Li3Pa3VSe8 in R-3m by r2SCAN → theoretical band gap with spin-orbit coupling 0.00 eV